{"formula": "SrMgPtGa2", "sg": "Imm2", "xc": "DFT-r2SCAN", "Sr 4d projected DOS at the Fermi level (states/eV per Sr atom)": 0.65, "Pt 5d projected DOS at the Fermi level (states/eV per Pt atom)": 0.28, "Ga 4s projected DOS at the Fermi level (states/eV per Ga atom)": 0.054, "Ga 4p projected DOS at the Fermi level (states/eV per Ga atom)": 0.65}
{"formula": "Co₃Fe₄O₂₄P₆", "sg": "P-1", "xc": "r²SCAN+U", "incompressibility [GPa]": 124}
{"formula": "Al₂GeSe", "sg": "I-42d", "xc": "DFT-r2SCAN", "m_e* (DOS) [mₑ]": 0.61, "conduction band effective density of states N_c at 300 K [cm⁻³]": 1.2e+19, "energy difference between the first and second conduction bands [eV]": 0.00, "hole eff. mass [mₑ]": 0.56, "m*_DOS,h [mₑ]": 2.1, "effective density of states at the valence band edge at 300 K [cm⁻³]": 7.6e+19}
{"formula": "HgCdS2", "sg": "P3m1", "xc": "r²SCAN+rVV10 shifted to the HSE06 gap", "refractive index at 589 nm (E ⊥ c)": 2.63, "refractive index along the c axis at 589 nm": 2.65}
{"formula": "CaInPd₄Sn₂", "sg": "R-3m", "xc": "DFT-r2SCAN", "unscreened intraband plasma energy [eV]": 5.92, "minimum unscreened plasma energy over polarizations [eV]": 5.22, "lowest bulk plasmon energy [eV]": 12.17, "−ε′/ε″ (633 nm)": 0.39, "absorptance averaged over the solar spectrum in the opaque limit [%]": 37, "T_lum (film thickness 10 nm) [%]": 39}
{"formula": "Co₂Si₂Zr", "sg": "I4/mmm", "xc": "DFT-r2SCAN", "magnitude of C_Q(Co) [MHz]": 8.39, "highest nuclear quadrupole resonance frequency of cobalt [MHz]": 1.80, "electric field gradient (EFG) V_zz at silicon nuclei [×10²¹ V/m²]": 1.29, "electric field gradient asymmetry η at the silicon nucleus": 0.00}
{"formula": "NbPd₇Sb₂", "sg": "I4/mmm", "xc": "DFT-r2SCAN", "nearest-neighbour Pd–Sb distance [angstrom]": 2.71, "nearest-neighbour Nb–Pd distance [angstrom]": 2.77, "d_NN(Pd–Pd) [angstrom]": 2.77}
{"formula": "AlRh₂Sr₂", "sg": "C2/c", "xc": "DFT-r2SCAN", "electronic DOS at the Fermi energy [per eV per atom]": 0.39}